Calculated properties

HfNi5P2 [Immm] | DFT (r2SCAN) | ρλ along the worst axis 14.2 ×10⁻¹⁶ Ω m²
Ti6Sb2N [P-3m1] | DFT (r2SCAN) | N 2p orbital occupancy per atom 4.2 | band center ε_2p − EF of occupied N states -5.42 eV
Cs2AmBr5 [Pnma] | r2SCAN+rVV10 | occupied Br 4p band center relative to the valence band maximum -2.08 eV
Cu2InSn [Pmm2] | DFT (r2SCAN) | absorption cross section per unit volume of a small sphere in water from 400 to 700 nm 13 μm²/μm³ | absorption cross section per unit volume of a small sphere in water from 700 to 1350 nm 2.3 μm²/μm³